Calculated properties

Q: What does r²SCAN+rVV10 give for 4L GaS (AbbA/BaaB/AccA/CaaC) (sites lettered from the bottom, anions in capitals)?
A: The spacing between the facing atomic planes of layers 1 and 2 (from the bottom) is 3.209 Å, the spacing between the facing atomic planes of layers 2 and 3 (from the bottom) is 3.182 Å and the spacing between the facing atomic planes of layers 3 and 4 (from the bottom) is 3.210 Å.

Q: What does rev-vdW-DF2 give for 5-layer MoSe2 in the AbA CaC AbA BcB CaC stacking sequence (sites lettered from the bottom, anions in capitals) (remark: not checked against measurements; sensitive to the choice of valence shells)?
A: The spacing between the facing atomic planes of layers 1 and 2 (from the bottom) is 3.156 Å, the spacing between the facing atomic planes of layers 2 and 3 (from the bottom) is 3.156 Å, the spacing between the facing atomic planes of layers 3 and 4 (from the bottom) is 3.155 Å and the spacing between the facing atomic planes of layers 4 and 5 (from the bottom) is 3.155 Å.